Calculations on the Hg_{Al} defect in AlLiO2 (I41/amd, No. 141) (site fraction 1/10) with BEEF-vdW yield a net spin magnetization integrated over the cell of 0.999 Bohr magnetons and a largest atomic spin magnetic moment of 0.196 Bohr magnetons. With PET-OMat-S (machine-learned potential), we obtain for NiNb2S4 (P-1, No. 2) a volume of 16.6 A^3/atom. With r2SCAN-L, we obtain for AlGa2P2Sb (Fmmm, No. 69) a volume of 19.2 A^3/atom. Calculations on a (001)-oriented NaSO4 surface (P-1, No. 2) (film thickness 11.5 Å) with SOGGA (remark: doubtful: it includes the strain energy of another functional's geometry) yield a surface formation energy of 0.21 J/m2. Calculations on Ag4ScY (Cmmm, No. 65) with MACE-MPA-0 (machine-learned potential) (remark: without LO-TO splitting) yield a maximum zone-center phonon frequency (no LO-TO splitting) of 187 cm^-1. With WC, we obtain for the Ta_{Hf} defect (site 2 of 2) in a sheet of ordered Hf0.6Ti0.4Se2 (site fraction 1/6) a work function φ of 5.20 eV. With SCAN+rVV10, we obtain for a (010)-oriented TiRb2F5 surface (Immm, No. 71) (film thickness 15.8 Å) (remark: doubtful: it includes the strain energy of another functional's geometry) a surface formation energy of 0.45 J/m2. With DFT (r2SCAN), we obtain for Te substituting for Sb in Al5AsSb4 (I-4) (1 in 16) a unit-cell parameter a of 9.602 Å, a length of lattice vector c of 6.078 Å, an average distance from the dopant site to its 4 nearest neighbors of 2.760 Å and a relative change in volume per atom of 0.033 %. Calculations on a (001)-oriented VMg4O5 surface (I4/m, No. 87) (film thickness 8.5 Å) with N12-SX (remark: not the ground state) yield an electron affinity χ of 1.21 eV. Calculations on a (110)-oriented LuPo surface (Fm-3m, No. 225) (film thickness 6.5 Å) with DFT (r2SCAN) yield a surface formation energy of 0.55 J/m2. With hybrid DFT (HSE06), we obtain for the V_{O}⁰ defect in SrB2NbO6 (R-3, No. 148) (vs. pure elements, 30 atoms/cell) (remark: doubtful: it includes the strain energy of another functional's geometry) a defect formation enthalpy ΔH_f of 5.21 eV. Calculations on HfCrAl4 (Pmma) with DFT (r2SCAN) yield an E_f of -0.11 eV atom⁻¹. With PET-OMat-S (machine-learned potential), we obtain for the V_{Pt}⁰ defect (site 5 of 5) in PdPt14W (P4/mmm, No. 123) (vs. pure elements, 32 atoms/cell) a defect formation enthalpy ΔH_f of 1.09 eV. Calculations on CuPtMg4 (I422, No. 97) with DFT (PBEsol) yield an E_f of -0.39 eV atom⁻¹. Calculations on the V_{Al}⁰ defect (site 3 of 3) in AlGaO3 (Cm, No. 8) (30 atoms/cell) with DFT (r2SCAN) yield a net spin magnetization integrated over the cell of 3 Bohr magnetons and a largest atomic spin magnetic moment of 0.609 Bohr magnetons. Calculations on the (100) surface of LaPd2GaGe (P4/nmm) (8.6 Å film) with DFT (PBEsol) yield an electronic density of states near the Fermi level (within about 0.2 eV) of 0.583 states/eV per atom. Calculations on a (010)-oriented HgCsBrI2 surface (P21/m, No. 11) (film thickness 10.1 Å) with hybrid DFT (HSE06) yield an ionization energy of 6.65 eV. Calculations on a (110)-oriented NbTiO4 surface (I41md, No. 109) (film thickness 9.4 Å) with hybrid DFT (HSE06) yield a calculated minimum direct band gap of 1.156 eV. Calculations on a neutral Te-on-Cd antisite (next to 4 Se) in CdHgSeTe (P3m1) (32-atom cell) with DFT (LDA) yield a net spin magnetization integrated over the cell of 0.098 Bohr magnetons and a largest atomic spin magnetic moment of 0.051 Bohr magnetons. With DFT (r2SCAN), we obtain for the Hg_{In} defect in InZn3Ca2 (Cm, No. 8) (site fraction 1/4) an electronic density of states near the Fermi level (within about 0.4 eV) of 0.460 states/eV per atom. With hybrid DFT (HSE06), we obtain for In2Ru8Sc5Hf (P2/m, No. 10) a volume of 16.3 A^3/atom. Calculations on the Sc_{Ba} defect in ordered Ba0.5Sr0.5Hf0.5Zr0.5O3 (P21, No. 4) (site fraction 1/4) with MACE-MPA-0 (machine-learned potential) yield an energy of substitution of 0.38 eV. Calculations on NiCu3RuCoW2 (C2/m, No. 12) with hybrid DFT (HSE06) yield a magnetic moment per atom of 0.53 μB per atom. Calculations on AlV2C MAX phase (P63/mmc, No. 194) with DFT (LDA) yield an electronic density of states near the Fermi level (within about 0.4 eV) of 0.549 states/eV per atom.